First-principles data

With r2SCAN shifted to the HSE06 gap, we obtain for Ga1 Ge1 N1 Sr2 (P2$_{1}$/m) a refractive index at 589 nm (along b) of 3.42, a refractive index at 589 nm (at 13° from c) of 2.77 and a refractive index at 589 nm (at 32° from a) of 3.32.